a-InGaZnO4 (cooling rate 270 K/ps), O atom (bonded to 2 In and 2 Zn; 2.77 Å from the defect) at an O vacancy holding one H (charge -1; as H on metal; the missing O was bonded to 2 In, 1 Ga and 1 Zn; nearest metals Zn at 1.8 Å, In at 1.8 Å, Ga at 1.9 Å, In at 2.7 Å and Ga at 3.3 Å)
functional: r²SCAN
remark: not checked against measurements; a learned potential made the glass; it may ionize in a larger cell; metals trap two of the electrons, and in HSE06 such forms are almost never as stable as charge +1; includes a lasting rearrangement of the glass; without the cell's charged background, about 0.2 eV higher per unit of positive charge; with the core hole its sign may differ
initial-state O 1s core-level binding energy shift relative to the O average in the defect-free film: 0.17 eV
O 1s binding energy shift in the initial-state approximation, relative to the same atom without the defect: 0.03 eV

a regular In-O bond near the interface of amorphous HfO2 on amorphous In2O3, 1.1 Å into the amorphous In2O3 from interface 2, total charge 0, reaction: In-O + H2 → In-H + H-O
functional: r²SCAN
remark: one path at one site in one model; an end point may not be fully relaxed; not checked against measurements
IS energy referenced to the separated reactants, neutral site and gas-phase H2: 0.74 eV
saddle-point energy relative to the neutral site and H2 at infinite separation: 1.01 eV
energy of the reaction-path end point relative to the neutral site and H2 at infinite separation: 0.34 eV

clean monoclinic HfO2(-111) surface, Cl atom (bonded to Hf of the surface) of the adsorbed product of the step HfCl4 → HfCl3* + Cl*, adsorption density 0.76 nm⁻²
functional: r2SCAN ΔSCF on r2SCAN+rVV10 geometries
remark: its lab check passed, but had no case like this; the product may have lower forms
Cl 2p3/2 core-level binding energy (CLBE, from the surface's pre-adsorption vacuum level, aligned to one measured peak): 202.59 eV

scandium trialuminide (space group Pm-3m), Sb_{Sc} center
functional: PBEsol + defect scattering theory
remark: not checked against measurements
residual resistivity increase per at.% of defects, dilute limit: 10.8 μΩ cm per at.%

gaseous GeFBr3, name: tribromofluorogermane
functional: B2GP-PLYP-D3(BJ)//ωB97X-D3(BJ)
VIE: 10.95 eV

perovskite-type SrTiO3 in which lanthanum replaces 2 of the strontium atoms and gallium replaces 2 of the titanium atoms in 8 formula units, one quasi-random cell, stress-free, space group Amm2, pseudocubic axes a ≤ b ≤ c
functional: PBEsol on r2SCAN+rVV10 geometries
remark: not checked against measurements; its symmetry isn't settled
site-averaged aa component of the O Born effective charge tensor: -3.00 e
average Born dynamical charge of O along b: -2.98 e
mean O Born charge Z* parallel to the c axis: -2.98 e

InAs (F-43m) with 6.25% of the In atoms replaced by Ge (1.1×10²¹ cm⁻³), periodic neutral dopants, pristine r2SCAN+rVV10 cell
functional: r²SCAN
remark: the same calculation in HSE06 missed its lab check
[m_opt(SOC) − m_opt(no SOC)]/m_opt(no SOC) for the rigid-band pristine host with the same number of electrons: 0.0 %

polar o-HfO2 co-doped on the cation sublattice with Gd (12.5%) and Nb (12.5%), zero pressure, one Hf24Gd4Nb4O64 SQS
functional: LDA
remark: not checked against measurements
unit-cell parameter a: 5.205 Å
unit-cell edge b: 5.011 Å
c-axis lattice parameter: 5.031 Å